First-principles data

Compound, System, Method, Hirshfeld spin population on the trimethylsiloxo ligand
gaseous GeCl3(OSiMe3)⁺, "doublet, cation of: trichloro(trimethylsiloxy)germane", ωB97X-D3(BJ), 1
gaseous HfCl3(OSiMe3)⁻, "doublet, anion of: trichloro(trimethylsiloxo)hafnium", ωB97X-D3(BJ), 0.04
gaseous ZrCl3(OSiMe3)⁻, "doublet, anion of: trichloro(trimethylsiloxo)zirconium", ωB97X-D3(BJ), 0.04